Crystal & System & Theory & Remark & log10 of the unblocked reaction probability per gas-surface encounter at 300 °C (no blocking by the layer) \\
\hline
reaction Ir(cod)(Cp)* → Ir(cyclo[CCHCHCHCH])(cod)* + H* on Ir(111) precovered with 1.2 (Cp) per nm² & 1.61 nm² cell, cod: 1,5-cyclooctadiene & harmonic transition-state theory on optB88-vdW//rev-vdW-DF2 & the same calculation in rev-vdW-DF2 missed its lab check on clean surfaces' barriers; any barrier to entering the layer is left out; may be too fast, as any rise to the separated fragments isn't counted & 0.0 \\
reaction AlH(CH$_3$)$_2$* → Al(CH$_3$)$_2$* + H* on Al-terminated RuAl(100) precovered with 3.1 (Cp) per nm² & slab area 1.61 × 10⁻¹⁴ cm² per cell & harmonic transition-state theory on rev-vdW-DF2 & this method missed its lab check on clean surfaces' barriers; any barrier to entering the layer is left out & -6.2 \\
elementary step HCl* → Cl* + H* on the Si-terminated NiSi$_2$(111) surface bearing 5.2 pre-adsorbed Cl per nm² & slab area 1.15 × 10⁻¹⁴ cm² per cell & harmonic transition-state theory on RPBE//rev-vdW-DF2 & any barrier to entering the layer is left out & -6.0 \\
Si$_2$Cl$_6$* → SiCl$_2$SiCl$_3$* + Cl* elementary reaction on Si-terminated NbSi$_2$ ((10$\bar{1}$2) facet) with an Cl precoverage of 7.8 per nm² & slab area 1.53 × 10⁻¹⁴ cm² per cell & harmonic transition-state theory on r2SCAN+rVV10//rev-vdW-DF2 & the same calculation in rev-vdW-DF2 missed its lab check on clean surfaces' barriers; the surface itself rearranges; counts from the reactant's rearranged layer; only an estimate, as no saddle converged; may be too fast, as any rise to the separated fragments isn't counted & -24.3 \\
reaction Mo(PhEt)2* → Mo(PhEt)* + PhEt* on Mo(110) precovered with 9.1 CO per nm² & 1.75 nm² cell, PhEt: ethylbenzene & harmonic transition-state theory on optB88-vdW//rev-vdW-DF2 & the same calculation in rev-vdW-DF2 missed its lab check on clean surfaces' barriers; the path may rise further; any barrier to entering the layer is left out; only an estimate, as no saddle converged; may be too fast, as any rise to the separated fragments isn't counted & 0.0 \\
the reaction Ru(Me-amd)2(CO)2* → Ru(CH3NC(CH3)NCH2)(Me-amd)(CO)2* + H* on Ru(10-15) precovered with 11.8 H per nm² & 1.69 nm² cell, Me-amd: N,N'-dimethylacetamidinate & harmonic transition-state theory on optB88-vdW//rev-vdW-DF2 & the same calculation in rev-vdW-DF2 missed its lab check on clean surfaces' barriers; any barrier to entering the layer is left out; may be too fast, as any rise to the separated fragments isn't counted & 0.0 \\
reaction Rh(acac)(cod)* → Rh(acac)* + cod* on Rh(211) precovered with 5.6 CH3 per nm² & 1.78 nm² cell, acac: acetylacetonate, cod: 1,5-cyclooctadiene & harmonic transition-state theory on RPBE//rev-vdW-DF2 & the layer rearranges into a higher form than its reference, and a lower one may exist; a lower path may have been missed; DFT didn't follow the whole path; may be too fast, as any rise to the separated fragments isn't counted & -65.0 \\
dissociation of Co(CO)$_4$* into Co(CO)$_3$* and CO* on the Si-terminated CoSi$_2$(111) slab precovered by CH$_3$ at 5.4 per nm² & slab area 1.12 × 10⁻¹⁴ cm² per cell & harmonic transition-state theory on rev-vdW-DF2 & this method missed its lab check on clean surfaces' barriers; the surface itself rearranges; any barrier to entering the layer is left out; only an estimate, as no saddle converged; may be too fast, as any rise to the separated fragments isn't counted & 0.0 \\
reaction Ti(CH3)Cl3* → TiCl3* + CH3* on Al-terminated γ-TiAl(110) precovered with 3.7 CH3CH(CH2)CH3 per nm² & slab area 1.37 × 10⁻¹⁴ cm² per cell & harmonic transition-state theory on r2SCAN+rVV10//rev-vdW-DF2 & the same calculation in rev-vdW-DF2 missed its lab check on clean surfaces' barriers; the saddle has no imaginary mode on a rigid slab; the layer rearranges into a higher form than its reference, and a lower one may exist; may include a further rebuilding of the surface; any barrier to entering the layer is left out; the slab's lower magnetic state isn't used; may be too fast, as any rise to the separated fragments isn't counted & -8.5 \\
splitting of surface-bound Si$_2$H$_6$ into surface-bound SiH$_3$SiH$_2$ and H on the Ni/Si-terminated (111) face of NiSi already carrying 6.9 adsorbed chlorine atoms per square nanometer & slab area 1.16 × 10⁻¹⁴ cm² per cell & harmonic transition-state theory on RPBE//rev-vdW-DF2 & the surface itself rearranges; any barrier to entering the layer is left out & -12.1 \\
SiH$_2$I$_2$* → SiHI$_2$* + H* step on PtSi(011) with Si termination, axes b < a < c, and 6.3 I per nm² preadsorbed & slab area 1.58 × 10⁻¹⁴ cm² per cell & harmonic transition-state theory on r2SCAN+rVV10//rev-vdW-DF2 & the same calculation in rev-vdW-DF2 missed its lab check on clean surfaces' barriers & -17.2 \\
the reaction SiHCl3* → SiHCl2* + Cl* on Si-terminated TaSi2(10-12) precovered with 7.9 Br per nm² & 1.53 nm² cell & harmonic transition-state theory on rev-vdW-DF2 & this method missed its lab check on clean surfaces' barriers; the layer has a lower arrangement that the search missed; the surface itself rearranges; the layer rearranges into a higher form than its reference, and a lower one may exist; may include a further rebuilding of the surface; only an estimate, as no saddle converged & -23.4 \\